Simulation summary

ordered Ge0.5Si0.5O2 (Pc), (010) facet, 21.2 Å thick by PBE0@PBE -> ionisation energy 9.80 eV
hexagonal niobium disilicide, As substituting for Si, As doping level: 16.7% by SCAN -> electronic DOS in a window of about ±0.4 eV centered on the Fermi energy 0.287 states/eV per atom